rVV10 predicts that a nanosheet of MnRuSe₂ [P4̄m2] (4 layers) has a magnetic moment per atom of 0.52 μB per atom.
DFT-r2SCAN gives SrRuAlO₆ [P312] a magnetic moment per atom of 0.11 μB per atom.